Computed values

W$_2$TiTa$_2$C$_5$ (R3m)
functional: rMS-RPBEl
formation energy from the elements: -0.33 eV per atom

MnFe$_3$N$_4$ (P$\bar{4}$3m)
functional: HSE
remark: doubtful: it includes the strain energy of another functional's geometry
formation energy from the elements: 0.39 eV per atom

Ta3Sb2 (R-3m)
functional: MACE-MPA-0 (machine-learned potential)
formation energy from the elements: 0.01 eV per atom

AgIn$_5$ (P4/mmm)
functional: OFR2
remark: doubtful: it includes the strain energy of another functional's geometry
formation energy from the elements: 0.01 eV per atom

CrW$_3$C$_2$N$_2$ (P$\bar{6}$m2)
functional: RPA@r2SCAN
formation energy from the elements: -0.21 eV per atom

AgBiTe$_2$ (I$\bar{4}$2d)
functional: PET-OMat-S (machine-learned potential)
formation energy from the elements: -0.08 eV per atom

TaNbSe (I4mm)
functional: DFT-LDA
remark: doubtful: it includes the strain energy of another functional's geometry
formation energy from the elements: -0.54 eV per atom

Ni5Ge (Cmmm)
functional: optPBE-vdW
remark: doubtful: it includes the strain energy of another functional's geometry
formation energy from the elements: -0.12 eV per atom

Cu$_2$Bi$_2$O$_2$SSe (P4mm)
functional: MACE-MPA-0+D3(BJ) (machine-learned potential)
formation energy from the elements: -0.83 eV per atom

Sr$_2$Au$_2$TiSe$_5$ (C2/m)
functional: GGA-PBEsol
formation energy from the elements: -1.07 eV per atom

TaIr (Pmma)
functional: HSE
formation energy from the elements: -0.71 eV per atom

HgCd$_3$Se$_2$Te$_2$ (P3m1)
functional: MS0
formation energy from the elements: -0.46 eV per atom

Ba$_6$SnSiO$_2$ (P4/mmm)
functional: r²SCAN
formation energy from the elements: -1.51 eV per atom

Nb$_3$Mn$_8$Zn (P3m1)
functional: SCAN+rVV10
remark: doubtful: it includes the strain energy of another functional's geometry
formation energy from the elements: 0.08 eV per atom

HfAuSiAs (P4/nmm)
functional: r²SCAN
formation energy from the elements: -0.43 eV per atom

SrSn$_2$ (C2/m)
functional: PET-OMAD-S (machine-learned potential)
formation energy from the elements: -0.55 eV per atom

SrPtH$_4$ (Immm)
functional: r²SCAN
formation energy from the elements: -0.62 eV per atom

C$_{10}$H$_8$Cl$_2$AgI$_2$N$_2$ (P$\bar{1}$)
functional: HSE06+D3(BJ)
remark: doubtful: it includes the strain energy of another functional's geometry
formation energy from the elements: -0.04 eV per atom

Fe$_8$Co$_4$PbGe$_3$ (P$\bar{4}$3m)
functional: GGA-PBEsol
formation energy from the elements: -0.03 eV per atom

Li$_2$MgF$_4$ (Cmmm)
functional: AM05
formation energy from the elements: -3.19 eV per atom

C23H12F3NO6S4 (P-1)
functional: optB88-vdW
remark: doubtful: it includes the strain energy of another functional's geometry
formation energy from the elements: -0.36 eV per atom

SnS (Pmn2$_1$)
functional: DFT-LDA
remark: doubtful: it includes the strain energy of another functional's geometry
formation energy from the elements: -0.51 eV per atom
measured: SnS (Pnma): formation enthalpy -0.518 eV/atom (298 K)

NbMo$_3$Se$_2$Te$_6$ (P3m1)
functional: DFT-LDA
remark: doubtful: it includes the strain energy of another functional's geometry
formation energy from the elements: -0.41 eV per atom

BaFe$_2$Si (P6$_3$/mmc)
functional: MACE-MPA-0 (machine-learned potential)
formation energy from the elements: -0.10 eV per atom

Ag$_2$TcF$_6$ (P$\bar{3}$m1)
functional: r²SCAN
formation energy from the elements: -1.69 eV per atom

RbOsF6 (R-3m)
functional: HSE
formation energy from the elements: -2.25 eV per atom

Co6NiTa2V2 (P3m1)
functional: BEEF-vdW
formation energy from the elements: -0.05 eV per atom

Ba$_5$Cd (C2/m)
functional: PET-OMat-S (machine-learned potential)
formation energy from the elements: -0.10 eV per atom

TaWNb$_2$Si$_4$Sb$_4$ (I4mm)
functional: HSE
formation energy from the elements: -0.36 eV per atom

Zr3Cu (Pm-3m)
functional: r²SCAN
formation energy from the elements: 0.07 eV per atom

Hf4Ru5Zn (P4/mmm)
functional: GGA-PBEsol
formation energy from the elements: -0.61 eV per atom

In$_2$Au$_4$SbP (I4/mmm)
functional: AM05
formation energy from the elements: 0.12 eV per atom